Simulation summary

Task: estimate the GGA-PBE result for a nanosheet of ordered GaTe0.75S0.25.
Answer: alloy formation energy referenced to the corresponding GaS and GaTe sheets 32.31 meV atom⁻¹